We ran hybrid DFT (HSE06) on Hg on Al's site in α-Al2O3 [R-3c] (charge +2, spin 1/2, about C1 symmetry, nucleus: O with 3 Al at 1.84 to 1.96 Å and 1 Hg at 2.10 Å, 4.22 Å from the atom with the most spin) and found that its ¹⁷O A-tensor eigenvalue of smallest magnitude is 3.65 MHz, its ¹⁷O A-tensor eigenvalue of intermediate magnitude is 3.79 MHz, its oxygen-17 hyperfine interaction tensor eigenvalue farthest from zero is -128 MHz and its core-polarization contribution to the ¹⁷O isotropic hyperfine coupling constant is 37.0 MHz.

When an In atom (bonded to 6 O at 2.12 to 2.31 Å) in amorphous mixed oxide of indium, gallium and zinc in the atomic proportions 2:3:1 (defect-free, melt-quenched sample 4) is calculated with LAK on r2SCAN geometries (remark: such values missed their lab check, which had only other elements; a learned potential made the glass; the sign means little, as η is near 1), the ¹¹⁵In quadrupolar coupling constant C_Q is -132 MHz.

When a Ga atom (bonded to 4 O; 2.61 Å from the defect) at interstitial H (charge +1; as a hydroxyl; nearest metals Ga at 2.5 Å, In at 2.6 Å, Ga at 2.6 Å, Ga at 2.7 Å and In at 2.8 Å) in amorphous indium-gallium oxide (1:1 In:Ga) is calculated with HSE06 on r2SCAN geometries (remark: such values missed their lab check; a learned potential made the glass; includes a lasting rearrangement of the glass), the C_Q (e²qQ/h) of ⁷¹Ga is 7.7 MHz.

When an O atom (bonded to 3 Zn; 2.73 Å from the defect) at an O vacancy with one H 2.6 Å away (charge -1; as H on metal; the missing O was bonded to 1 Ga and 2 Zn; the metals nearest to the vacant site are Zn at 1.4 Å, Zn at 1.5 Å, Zn at 1.8 Å, Ga at 2.5 Å and Zn at 2.9 Å) in amorphous gallium-zinc oxide (1:5 Ga:Zn) is calculated with LAK on r2SCAN geometries (remark: such values missed their lab check; a learned potential made the glass; it may ionize in a larger cell; metals trap two of the electrons, and in HSE06 such forms are almost never as stable as charge +1), the electric quadrupole coupling constant C_Q of the O-17 nucleus is 5.19 MHz.

We ran rev-vdW-DF2 with HSE06 band edges on Li on Al's site in rhombohedral LaAlO3 [R-3c] (with the pure elements as reservoirs) (remark: not checked against measurements) and found that its formation energy for EF in the middle of the band gap is 3.63 eV and its stable charge state q at midgap EF is -2 e.

When an ordered monolayer of the alcohol C8H18O (R-OH → RO* + ½ H2, R = octyl) on clean Ta(110) single-crystal surface (coverage 4.35 molecules nm⁻², 1 per surface cell) is calculated with r2SCAN+rVV10 on rev-vdW-DF2 geometries (remark: this kind of calculation missed its lab check; such changes were mostly too negative), the work function shift ΔΦ on coating is -2.46 eV.

We ran RPBE on an isolated Ni adatom at a close-packed step edge of Pt(100) and found that its total-energy difference, adatom at the base of the step minus adatom on the terrace is -0.115 eV.

When F⁻-mediated splitting of Si(OSiH3)(OH)2-OSiH3 (SiO2 model cluster) at its Si–O bond under aqueous conditions (+1 explicit H2O, [etchant] = 1 M, associative route) is calculated with DLPNO-CCSD(T)/CBS//B3LYP-D4 plus ωB97M-V/SMD solvation (remark: this method missed its lab check; with so few waters the separated reactants lie too high, so the etchant seems too reactive), the complexation free energy at 25 °C (reactant complex minus separated reactants) is -15.6 kJ mol⁻¹, the G(TS1) − G(separated reactants) for Si–F formation at 25 °C is 7.6 kJ mol⁻¹, the Gibbs free energy of the intermediate (adduct) relative to the separated reactants at 25 °C is -16.6 kJ mol⁻¹, the Gibbs energy at 25 °C of the second transition state, where the silicon–oxygen bond breaks, referenced to infinitely separated reactants is 29.8 kJ mol⁻¹ and the G(product complex) − G(separated reactants) at 25 °C is 0.4 kJ mol⁻¹.